DFT results

## AlHI2 on Al-terminated NiAl(100)
rev-vdW-DF2 results
remark: this method missed its lab check
adsorption energy (negative values indicate binding): -2.92 eV
formation energy (reference species: Al(s), HI(g), H2(g)): -4.35 eV

## SiCl4 adsorbed on Co/Si-terminated CoSi(100) precovered with 3.4 PF3 per nm², 1.17 nm² cell
r2SCAN+rVV10//rev-vdW-DF2 results
remark: the same calculation in rev-vdW-DF2 missed its lab check on clean surfaces; the slab's lower magnetic state isn't used
adsorption energy (negative values indicate binding): -0.82 eV
weakening of adsorption relative to the clean surface (positive if weaker): -0.08 eV

## Rh(100) with adsorbed CHCCHCHCCH
RPBE//rev-vdW-DF2 results
remark: the same calculation in rev-vdW-DF2 missed its lab check
adsorption energy (negative values indicate binding): -4.73 eV
formation energy relative to CH4(g) and H2(g): 7.05 eV

## Si2H6 on fluorinated anatase TiO2(101) (5.2 terminal and 5.2 bridging F per nm²), molecular adsorption, coverage 0.86 nm⁻²
rev-vdW-DF2//r2SCAN+rVV10 results
remark: not checked against measurements; at best metastable, as a reacted form is lower in r2SCAN+rVV10
E_ads (negative for stable adsorption): -0.24 eV

## Cl* on Si-terminated TaSi2(10-12) pre-covered with 9.2 Cl nm⁻², lateral cell area: 1.53 nm²
r2SCAN+rVV10//rev-vdW-DF2 results
remark: the same calculation in rev-vdW-DF2 missed its lab check on clean surfaces; the surface itself rearranges; the layer rearranges into a higher form than its reference, and a lower one may exist; an adsorbed state may be short-lived; the layer has a lower arrangement that the search missed; may include a further rebuilding of the surface; the layer is metastable
adsorption energy (negative values indicate binding): -2.35 eV
weakening of adsorption relative to the clean surface (positive if weaker): 1.38 eV

## CoCp(CO)2 adsorbed on Si-terminated CoSi2(111) precovered with 6.1 Co per nm², lateral cell area: 1.49 nm²
rev-vdW-DF2 results
remark: this method missed its lab check on clean surfaces; an adsorbed state may be short-lived; it may split as it lands
adsorption energy (negative values indicate binding): -3.13 eV
weakening of adsorption relative to the clean surface (positive if weaker): -1.81 eV

## SiH2Cl2 adsorbate on β-phase Si3N4(0001) with 6.0 Cl and 6.0 NH per nm², molecular adsorption, coverage 0.67 nm⁻²
RPBE-D3//r2SCAN+rVV10 results
remark: not checked against measurements
E_ads (negative for stable adsorption): -0.23 eV

## Al(CH3)2Cl on Al/Co-terminated CoAl(110) with 3.3 preadsorbed CH2CHCH2 per nm², lateral cell area: 0.91 nm²
r2SCAN+rVV10//rev-vdW-DF2 results
remark: the same calculation in rev-vdW-DF2 missed its lab check on clean surfaces; the slab's lower magnetic state isn't used
adsorption energy (negative values indicate binding): -1.83 eV

## W(CH3)6* on Si-terminated tetragonal WSi2(112) with W* preadsorbed at 18.5 nm⁻², lateral cell area: 1.24 nm²
optB88-vdW//rev-vdW-DF2 results
remark: the same calculation in rev-vdW-DF2 missed its lab check on clean surfaces; an adsorbed state may be short-lived; it may split as it lands; the layer is metastable
adsorption energy (negative values indicate binding): -4.08 eV

## Zn(C2H5)2 on Ru(0001) with 15.7 preadsorbed Zn atoms per nm², lateral cell area: 1.02 nm²
r2SCAN+rVV10//rev-vdW-DF2 results
remark: the same calculation in rev-vdW-DF2 missed its lab check on clean surfaces
adsorption energy (negative values indicate binding): -0.78 eV

## Cl2 over fluorinated c-In2O3(111) (bixbyite, 3.4 F_br per nm²), molecular adsorption, coverage 0.56 nm⁻²
ωB97M-V//r2SCAN+rVV10 results
remark: not checked against measurements
E_ads (negative for stable adsorption): -0.55 eV

## RuCp2 adsorbed on Al-terminated RuAl(100) precovered with 2.5 (Cp) per nm², lateral cell area: 1.61 nm²
optB88-vdW//rev-vdW-DF2 results
remark: the same calculation in rev-vdW-DF2 missed its lab check on clean surfaces
adsorption energy (negative values indicate binding): -0.82 eV
weakening of adsorption relative to the clean surface (positive if weaker): -0.20 eV

## Sc(Me-amd)3 adsorbed on Al/Sc-terminated Al3Sc(111) precovered with 6.9 CH3 per nm², 2.03 nm² cell, Me-amd: N,N'-dimethylacetamidinate
rev-vdW-DF2 results
remark: this method missed its lab check on clean surfaces
adsorption energy (negative values indicate binding): -0.87 eV

## CH3 on the (110) surface of molybdenum precovered with 4.5 N(CH3)2 species per nm², lateral cell area: 1.12 nm²
r2SCAN+rVV10//rev-vdW-DF2 results
remark: the same calculation in rev-vdW-DF2 missed its lab check on clean surfaces; the layer rearranges into a higher form than its reference, and a lower one may exist
adsorption energy (negative values indicate binding): -2.12 eV
weakening of adsorption relative to the clean surface (positive if weaker): 0.53 eV

## Al(N(CH3)2)2(CH3) adsorbed on Al-terminated Al3Ti(110) precovered with 8.6 C per nm², lateral cell area: 1.4 nm²
RPBE//rev-vdW-DF2 results
remark: the same calculation in rev-vdW-DF2 missed its lab check on clean surfaces; the surface itself rearranges; the layer rearranges into a lower form than its reference; the layer has a lower arrangement that the search missed; may include a further rebuilding of the surface
adsorption energy (negative values indicate binding): -2.52 eV
weakening of adsorption relative to the clean surface (positive if weaker): -1.42 eV

## SiMe4 adsorbed on hydroxylated monoclinic HfO2(001), with 7.6 bridging OH per nm², coverage 0.95 per nm², intact
r2SCAN+rVV10 results
remark: not checked against measurements
E_ads (negative for stable adsorption): -0.53 eV